With harmonic transition-state theory on r²SCAN+rVV10//rev-vdW-DF2, we obtain for breakdown of SiI2CH3 already adsorbed on Si/Ti-terminated Ti5Si3(0001) into CH3* and SiI2* (remark: the same calculation in rev-vdW-DF2 missed its lab check on barriers; run without spin, with rev-vdW-DF2's change with spin added; the program warned about an electronic state) a log10 of the forward rate constant in s⁻¹ (200 °C) of -4.7, a log10 of the forward rate constant in s⁻¹ (300 °C) of -1.5, a log10 of the forward rate constant in s⁻¹ (400 °C) of 0.7 and a log10 of the backward rate constant in s⁻¹ (300 °C, per site at unit coverages) of -6.3. With PBEsol on r²SCAN geometries, we obtain for substitutional rhodium on an tantalum site in a-TaC (mean over sites) (remark: not checked against measurements; a learned potential made the glass; some hops don't start from their lowest state; sites were chosen for an easy hop of the host's atom) a binding energy to a neighbouring Ta vacancy (positive if they attract) of -0.42 eV and an activation energy of the vacancy hop relative to Ta's own (barrier difference less binding) of -0.42 eV.